## diffusion of boron along the Σ3 (111)[1-10] symmetrical tilt grain boundary in face-centered cubic iridium
RPBE results
remark: the same calculation in r2SCAN missed its lab check
segregation energy from its most stable site in bulk Ir (negative if bound): 0.02 eV